Computed values

We ran optB86b-vdW on r2SCAN geometries on Pd in an interstitial position (Pd_i) in zirconium nitride in No. 225 (remark: not checked against measurements; it pushes an atom of N off its site) and found that its solution energy (against bulk Pd) is 8.22 eV. When one H2O molecule in a-Nb2O5 (guest in the most stable position of one cell, its centre 2.4 Å from the nearest atom of the empty glass, nearest guest–host pair H–O at 1.64 Å) is calculated with PBE0-D3(BJ) on r2SCAN+rVV10 geometries (remark: not checked against measurements; a learned potential made the glass; for the intact gas, which may also react with the glass), the solution energy (from the free gas, negative if bound) is -1.44 eV. We ran r2SCAN on Cu in an interstitial position (Cu_i) in niobium disilicide in No. 180 (remark: not checked against measurements) and found that its solution energy (against bulk Cu) is 2.09 eV. We ran RPBE on rescaled r2SCAN geometries on Cl trapped at a vacancy of C in HfC in Fm-3m (Cl next to 6 Hf, including the vacancy's formation, Cl taken from HCl with release of H2, removed C referred to the pure element) (remark: not checked against measurements) and found that its solution energy (without zero-point energy) is 1.85 eV and its solution energy (with zero-point energy from r2SCAN) is 1.87 eV. When Os in an interstitial position (Os_i) in vanadium nitride in No. 187 is calculated with RPBE on r2SCAN geometries (remark: not checked against measurements; it pushes an atom of V off its site), the solution energy (against bulk Os) is 12.34 eV. We ran r2SCAN on r2SCAN+rVV10 geometries on one Ar atom in a-Zr2Al2O7 (guest in the most stable position of one cell, its centre 1.58 Å from the nearest atom of the empty glass, nearest guest–host pair Ar–O at 2.54 Å) (remark: not checked against measurements; a learned potential made the glass; bonds of the glass change) and found that its solution energy (from the free gas, negative if bound) is 2.44 eV. When Ru on Pd's site in Pd2Si in P-62m (the lowest of the inequivalent sites) is calculated with PBEsol on r2SCAN geometries (remark: not checked against measurements), the solution energy (against bulk Ru and bulk Pd) is 0.96 eV. We ran PBEsol on r2SCAN geometries on a Sn substitutional on Si (SnSi) in ruthenium monosilicide in No. 221 (element-rich limits at μi = μi(pure element) or where a vacancy formation energy reaches zero, other compounds neglected) (remark: not checked against measurements) and found that its solution energy (Ru-rich, Sn from bulk Sn) is 1.45 eV and its solution energy (Si-rich, Sn from bulk Sn) is 2.37 eV. We ran optB86b-vdW on r2SCAN geometries on a Ti substitutional on Al (TiAl) in Ru2Al3 in No. 139 (lowest-energy inequivalent site, rich limits bounded by the elemental phases or spontaneous vacancy formation, competing compounds not considered) (remark: not checked against measurements) and found that its solution energy (Ru-rich, Ti from bulk Ti) is -1.58 eV and its solution energy (Al-rich, Ti from bulk Ti) is -0.46 eV. When a Co substitutional on Ta (CoTa) in tantalum nitride in No. 189 (lowest-energy inequivalent site, rich limits bounded by the elemental phases or spontaneous vacancy formation, competing compounds not considered) is calculated with r2SCAN (remark: not checked against measurements; may not be converged with the cell's size), the solution energy (Ta-rich, Co from bulk Co) is 2.99 eV and the solution energy (N-rich, Co from bulk Co) is 0.29 eV. We ran optB86b-vdW on r2SCAN geometries on an Os substitutional on N (OsN) in Ta4N5 in No. 87 (lowest-energy inequivalent site, rich limits bounded by the elemental phases or spontaneous vacancy formation, competing compounds not considered) (remark: not checked against measurements) and found that its solution energy (Ta-rich, Os from bulk Os) is 2.97 eV and its solution energy (N-rich, Os from bulk Os) is 5.01 eV. When S trapped at a vacancy of C in TaC in Fm-3m (S next to 6 Ta and 12 C, including the vacancy's formation, S taken from S2 gas, removed C referred to the pure element) is calculated with r2SCAN+rVV10 on rescaled r2SCAN geometries (remark: not checked against measurements), the solution energy (without zero-point energy) is 0.86 eV and the solution energy (with zero-point energy from r2SCAN) is 0.91 eV.